Computed values

[r2SCAN meta-GGA] NiTeSe₂ [R3̄m]: Se 4p PDOS per atom integrated over occupied states = 4.4, selenium 4p band centre (filled states only, Fermi level at zero) = -3.61 eV
[r2SCAN meta-GGA] Sc2Cr4Zn3C3 [C2/c]: Sc 3d PDOS per atom integrated over occupied states = 1.9, scandium 3d band centre (filled states only, Fermi level at zero) = -2.40 eV, Cr 3d PDOS per atom integrated over occupied states = 5.1, chromium 3d band centre (filled states only, Fermi level at zero) = -2.32 eV, Zn 3d PDOS per atom integrated over occupied states = 9.9, zinc 3d band centre (filled states only, Fermi level at zero) = -7.19 eV
[r2SCAN meta-GGA] ScTiCu4ZnGa [P4/mmm]: Zn 3d PDOS per atom integrated over occupied states = 10, zinc 3d band centre (filled states only, Fermi level at zero) = -7.34 eV, Ga 4s PDOS per atom integrated over occupied states = 1.3, gallium 4s band centre (filled states only, Fermi level at zero) = -7.02 eV, Ga 4p PDOS per atom integrated over occupied states = 3.0, gallium 4p band centre (filled states only, Fermi level at zero) = -3.08 eV
[r2SCAN+U] Ba₅Pu₂O₁₂ [P1̄]: Ba 5p PDOS per atom integrated over occupied states = 5.9, occupied Ba 5p band centre relative to the VBM = -10.61 eV, Pu 6d PDOS per atom integrated over occupied states = 1.7, occupied Pu 6d band centre relative to the VBM = -2.81 eV, Pu 5f PDOS per atom integrated over occupied states = 4.7, occupied Pu 5f band centre relative to the VBM = -1.62 eV
[r2SCAN+rVV10] C15H12FN3O [P21]: N 2p PDOS per atom integrated over occupied states = 3.1, occupied N 2p band centre relative to the VBM = -4.35 eV, F 2p PDOS per atom integrated over occupied states = 5.2, occupied F 2p band centre relative to the VBM = -6.17 eV
[r2SCAN meta-GGA] La10Sn3As3 [P-62m]: La 5d PDOS per atom integrated over occupied states = 2.1, lanthanum 5d band centre (filled states only, Fermi level at zero) = -1.64 eV, La 4f PDOS per atom integrated over occupied states = 0.1, lanthanum 4f band centre (filled states only, Fermi level at zero) = -1.43 eV, Sn 5s PDOS per atom integrated over occupied states = 1.3, tin 5s band centre (filled states only, Fermi level at zero) = -7.11 eV
[r2SCAN meta-GGA] La₂IrPt₃Al₄ [P4̄m2]: La 5d PDOS per atom integrated over occupied states = 2.1, lanthanum 5d band centre (filled states only, Fermi level at zero) = -2.74 eV, La 4f PDOS per atom integrated over occupied states = 0.2, lanthanum 4f band centre (filled states only, Fermi level at zero) = -2.17 eV, Ir 5d PDOS per atom integrated over occupied states = 8.1, iridium 5d band centre (filled states only, Fermi level at zero) = -2.90 eV
[r2SCAN meta-GGA] LaY₂Mg₃Rh₂Pt [Amm2]: La 5d PDOS per atom integrated over occupied states = 2.5, lanthanum 5d band centre (filled states only, Fermi level at zero) = -2.29 eV, La 4f PDOS per atom integrated over occupied states = 0.2, lanthanum 4f band centre (filled states only, Fermi level at zero) = -1.76 eV, Y 4d PDOS per atom integrated over occupied states = 2.1, yttrium 4d band centre (filled states only, Fermi level at zero) = -2.18 eV
[r2SCAN+rVV10] TlLa₃S₆ [Cmc2₁]: Tl 6s PDOS per atom integrated over occupied states = 1.2, occupied Tl 6s band centre relative to the VBM = -6.32 eV, Tl 6p PDOS per atom integrated over occupied states = 1.5, La 5d PDOS per atom integrated over occupied states = 1.7, La 4f PDOS per atom integrated over occupied states = 0.2, occupied La 4f band centre relative to the VBM = -1.01 eV
[r2SCAN meta-GGA] LaPt₂Au₃ [P6/mmm]: La 5d PDOS per atom integrated over occupied states = 1.9, lanthanum 5d band centre (filled states only, Fermi level at zero) = -3.43 eV, La 4f PDOS per atom integrated over occupied states = 0.2, lanthanum 4f band centre (filled states only, Fermi level at zero) = -2.37 eV, Pt 5d PDOS per atom integrated over occupied states = 9.1, platinum 5d band centre (filled states only, Fermi level at zero) = -2.83 eV
[r2SCAN meta-GGA] Ca₃PtO₆ [R3̄]: Pt 5d PDOS per atom integrated over occupied states = 7.0, platinum 5d band centre (filled states only, Fermi level at zero) = -5.23 eV, O 2p PDOS per atom integrated over occupied states = 5.1, oxygen 2p band centre (filled states only, Fermi level at zero) = -2.36 eV
[r2SCAN meta-GGA] Cu2Zn7Ga2 [C2/m]: Cu 3d PDOS per atom integrated over occupied states = 9.8, copper 3d band centre (filled states only, Fermi level at zero) = -4.00 eV, Zn 3d PDOS per atom integrated over occupied states = 10, zinc 3d band centre (filled states only, Fermi level at zero) = -8.04 eV, Ga 4s PDOS per atom integrated over occupied states = 1.5, gallium 4s band centre (filled states only, Fermi level at zero) = -6.86 eV
[r2SCAN meta-GGA] YRh₂Ga₂ [I4/mmm]: Y 4d PDOS per atom integrated over occupied states = 1.8, yttrium 4d band centre (filled states only, Fermi level at zero) = -2.59 eV, Rh 4d PDOS per atom integrated over occupied states = 8.4, rhodium 4d band centre (filled states only, Fermi level at zero) = -2.51 eV, Ga 4s PDOS per atom integrated over occupied states = 1.1, gallium 4s band centre (filled states only, Fermi level at zero) = -7.06 eV
[r2SCAN meta-GGA] NbCr₃Ga₂C₂ [P3m1]: Nb 4d PDOS per atom integrated over occupied states = 4.1, niobium 4d band centre (filled states only, Fermi level at zero) = -3.10 eV, Cr 3d PDOS per atom integrated over occupied states = 5.0, chromium 3d band centre (filled states only, Fermi level at zero) = -2.55 eV, Ga 4s PDOS per atom integrated over occupied states = 1.2, gallium 4s band centre (filled states only, Fermi level at zero) = -6.32 eV
[r2SCAN meta-GGA] Bi₂₅O₃₅(AsO₄) [P1]: Bi 6s PDOS per atom integrated over occupied states = 1.7, bismuth 6s band centre (filled states only, Fermi level at zero) = -11.16 eV, Bi 6p PDOS per atom integrated over occupied states = 1.4, bismuth 6p band centre (filled states only, Fermi level at zero) = -6.13 eV, As 4s PDOS per atom integrated over occupied states = 0.5, arsenic 4s band centre (filled states only, Fermi level at zero) = -11.33 eV
[r2SCAN meta-GGA] Co2Rh3Pt2 [Cmmm]: Co 3d PDOS per atom integrated over occupied states = 7.6, cobalt 3d band centre (filled states only, Fermi level at zero) = -3.10 eV, Rh 4d PDOS per atom integrated over occupied states = 8.2, rhodium 4d band centre (filled states only, Fermi level at zero) = -3.00 eV, Pt 5d PDOS per atom integrated over occupied states = 9.0, platinum 5d band centre (filled states only, Fermi level at zero) = -3.49 eV